DFT results

According to SevenNet-l3i5 (machine-learned potential), cubic tungsten(IV) sulfide (Pa3̄) (at p = 1 GPa) (remark: doubtful: it includes the strain energy of another functional's geometry) has an enthalpy relative to the trigonal prismatic (2H) structure of 684.6 meV/atom.